DFT results

| Crystal | System | Method | Remark | Quadrupole coupling C_Q of ¹¹⁵In [MHz] |
|---|---|---|---|---|
| amorphous phase of InGaZnO4 (3 K/ps quench) | In atom (bonded to 5 O at 2.06 to 2.31 Å) (the lower in coupling of 2 such), quenched, defect-free, sample ID 5 | HSE06 on r²SCAN geometries | such values missed their lab check, which had only other elements; a learned potential made the glass | 209 |